MACE-MPA-0 (machine-learned potential) gives La₂Rh₂Pd₂BiSbAs₂ (P4mm) (1 + 1 superlattice) a shear modulus (Hill average) of 30.11 GPa, a Young's modulus (Hill average) of 81.88 GPa, a highest zone-centre vibration of the computed cell of 208.3 cm⁻¹, a Poisson's ratio (Hill average) of 0.360, a longitudinal speed of sound in a polycrystal of 3.887 km/s and a transverse speed of sound in a polycrystal of 1.819 km/s.